Compound	Symmetry	System	Functional	Remark	Decomposition energy per N₂ released [eV per molecule]
CaInN	No. 129	species: N2, start: crystal	r2SCAN	the crystal is unstable	1.01